| compound | functional | work of separation [J/m²] | shortest distance across [Å] | contact potential [eV] |
|---|---|---|---|---|
| tetragonal Co2B(101)/trigonal NiTe2(0001) interface | r2SCAN+rVV10 | 1.83 | 2.42 | -0.0510 |